When a Ga atom (neighbours O at 1.84, 1.86, 1.87 and 1.89 Å; nearest metal Zn at 3.05 Å) in amorphous InGaZnO4 of low density (5.53 g/cm³) (defect-free, quenched sample 6) is calculated with r2SCAN ΔSCF (remark: not checked against measurements; a learned potential made the glass), the Ga 2p core-level binding energy shift relative to the Ga average in the defect-free film is 0.21 eV.